{"compound": "ordered W0.8Mo0.2GeSi", "space_group": "#8", "system": "neutral antisite W on the Si sublattice (site 4 of 5), relative to the pure elements, supercell of 30 atoms", "method": "MACE-MPA-0 (machine-learned potential)", "formation energy E_f [eV]": 2.36}
{"compound": "Ge3Si6Sn5", "space_group": "#1", "system": "neutral antisite Ge on the Si sublattice (next to 1 Ge and 3 Sn), relative to the pure elements, supercell of 28 atoms", "method": "r2SCAN", "formation energy E_f [eV]": -0.13}
{"compound": "ordered Ta2Ga0.5Al0.5C(11-20) surface", "space_group": "#187", "system": "slab thickness = 7.7 Å", "method": "PBEsol", "work function [eV]": 3.90}
{"compound": "BaO4SnSr", "space_group": "#36", "method": "PBEsol", "enthalpy of formation [eV atom⁻¹]": -2.49}
{"compound": "AuNbS3", "space_group": "#11", "system": "ultrathin sheet, 1L", "method": "r2SCAN+D3(BJ)", "calculated energy band gap [eV]": 0.39}
{"compound": "MgAlGaSe2Te2", "space_group": "C2", "method": "r2SCAN", "bulk modulus K [GPa]": 34}
{"compound": "CuOSSc(1 0 1) surface", "space_group": "#129", "system": "slab thickness = 13.2 Å", "method": "HSE06", "remark": "doubtful: the cells may differ in a second way, such as a distortion that only some of them made, so their differences needn't come from the stated change", "calculated energy band gap [eV]": 2.13}
{"compound": "Al3As2Ga3P4", "space_group": "#6", "system": "neutral native Al interstitial, relative to the pure elements, supercell of 24 atoms", "method": "HSE06", "remark": "doubtful: it includes the strain energy of another functional's geometry", "formation energy E_f [eV]": 3.62}
{"compound": "C3MoTi2", "space_group": "#62", "method": "PET-OMat-S (machine-learned potential)", "frequency of the lowest Γ-point optical mode (negative values denote imaginary frequencies) [1/cm]": 113.7}
{"compound": "Ag3Cu7(1 1 0) surface", "space_group": "#99", "system": "slab thickness = 7.7 Å", "method": "BEEF-vdW", "remark": "doubtful", "DOS within ~0.2 eV of E_F [states/eV per atom]": 0.320}
{"compound": "Co2Sc7Se2", "space_group": "#44", "system": "substitutional vanadium impurity at the Sc site (next to 3 Se), 1-in-21 replacement", "method": "PET-OMat-S (machine-learned potential)", "substitution energy E_sub [eV]": 1.72}
{"compound": "MgPPt5", "space_group": "#123", "system": "substitutional As impurity at the P site, 1-in-4 replacement", "method": "HSE06", "DOS within ~0.4 eV of E_F [states/eV per atom]": 0.307}